Computed values

With transition-state theory on r2SCAN+rVV10, we obtain for tetrakis(dimethylamido)hafnium adsorbed on a full inhibitor layer of hexanethiol (bound by HexSH + OH* → C6H13S* + H2O; 4.2 per nm²) on a-HfO₂ with an OH site density of 6.7 sites/nm² (1.19 nm² cell) (remark: not checked against measurements; one patch of a glass that a learned potential made; with estimated vibrations) a Arrhenius activation energy of molecular desorption (250 °C) of 0.63 eV, a log10 of the prefactor of molecular desorption in s⁻¹ (250 °C) of 19.1, a log10 of the rate constant of molecular desorption in s⁻¹ (150 °C) of 11.6 and a log10 of the rate constant of molecular desorption in s⁻¹ (250 °C) of 13.0. With transition-state theory on optB88-vdW//r2SCAN+rVV10, we obtain for (cyclopentadienyl)tris(dimethylamido)hafnium adsorbed on a full inhibitor layer of pyridine (bound by pyridine → pyridine*; 2.5 per nm²) on Ru(0001) (clean surface) (1.57 nm² cell) (remark: not checked against measurements; with estimated vibrations) a Arrhenius activation energy of molecular desorption (250 °C) of 0.96 eV, a log10 of the rate constant of molecular desorption in s⁻¹ (150 °C) of 7.6, a log10 of the rate constant of molecular desorption in s⁻¹ (250 °C) of 9.8 and a log10 of the rate constant of molecular desorption in s⁻¹ (350 °C) of 11.3. With transition-state theory on optB88-vdW//r2SCAN+rVV10, we obtain for MoCl5 adsorbed on a full inhibitor layer of 1,2-ethanedithiol (bound by ethanedithiol + NH2* → C2H5S2* + NH3; 3.4 per nm²), less one molecule per cell, on amorphous Si3N4 with 4.3 NH2 and 4.3 NH per nm² (1.16 nm² cell) (remark: not checked against measurements; one patch of a glass that a learned potential made; the reference layer relaxed to a lower form; the slab has a lower form; with estimated vibrations) a Arrhenius activation energy of molecular desorption (400 °C) of 1.37 eV, a log10 of the rate constant of molecular desorption in s⁻¹ (250 °C) of 4.4, a log10 of the rate constant of molecular desorption in s⁻¹ (400 °C) of 7.4 and a log10 of the rate constant of molecular desorption in s⁻¹ (550 °C) of 9.2. With transition-state theory on r2SCAN+rVV10, we obtain for tetrakis(ethylmethylamido)hafnium adsorbed on a full inhibitor layer of trimethoxy(propyl)silane (bound by Si(nPr)(OMe)3 + H* → SiC5H13O2* + CH4O; 2.8 per nm²), less one molecule per cell, on a-SiO₂ with an OH site density of 4.1 sites/nm² (1.45 nm² cell) (remark: not checked against measurements; crowded by its periodic images; one patch of a glass that a learned potential made; the slab has a lower form; with estimated vibrations) a Arrhenius activation energy of molecular desorption (250 °C) of 1.09 eV, a log10 of the prefactor of molecular desorption in s⁻¹ (250 °C) of 20.4, a log10 of the rate constant of molecular desorption in s⁻¹ (150 °C) of 7.5, a log10 of the rate constant of molecular desorption in s⁻¹ (250 °C) of 10.0 and a log10 of the rate constant of molecular desorption in s⁻¹ (350 °C) of 11.6. With transition-state theory on rev-vdW-DF2//r2SCAN+rVV10, we obtain for MoO2Cl2 adsorbed on a full inhibitor layer of phenol (bound by phenol + OH* → C6H5O* + H2O; 3.6 per nm²), less one molecule per cell, on a-Al₂O₃ with an OH site density of 7.2 sites/nm² (1.11 nm² cell) (remark: not checked against measurements; one patch of a glass that a learned potential made; the slab has a lower form; with estimated vibrations) a Arrhenius activation energy of molecular desorption (400 °C) of 1.02 eV, a log10 of the rate constant of molecular desorption in s⁻¹ (250 °C) of 8.1, a log10 of the rate constant of molecular desorption in s⁻¹ (400 °C) of 10.4 and a log10 of the rate constant of molecular desorption in s⁻¹ (550 °C) of 11.7. Calculations on (cyclopentadienyl)tris(dimethylamido)hafnium adsorbed on a full inhibitor layer of N,N-dimethylaniline (bound by PhNMe2 → C8H10N* + ½ H2; 2.0 per nm²) on W(110) (clean surface) (1.48 nm² cell) with transition-state theory on rev-vdW-DF2//r2SCAN+rVV10 (remark: not checked against measurements; with estimated vibrations) yield a Arrhenius activation energy of molecular desorption (250 °C) of 0.70 eV, a log10 of the rate constant of molecular desorption in s⁻¹ (150 °C) of 10.7 and a log10 of the rate constant of molecular desorption in s⁻¹ (250 °C) of 12.4.